First-principles data

We ran r2SCAN+rVV10//rev-vdW-DF2 on the reaction Ir(CH2CHCHCH2)Cp(g) + 5/4 NH3(g) → Ir(s) + 3/4 CpH(g) + CH2CHCHCH2(g) + 5/4 HCN(g) + 3/2 H2(g) (remark: this method missed its lab check, putting depositions too far uphill) and found that its electronic contribution to the reaction energy is 2.25 eV, its ΔG at 200 °C with each gas at 1 bar is 0.15 eV, its ΔG at 300 °C with each gas at 1 bar is -0.21 eV and its ΔG at 400 °C with each gas at 1 bar is -0.56 eV.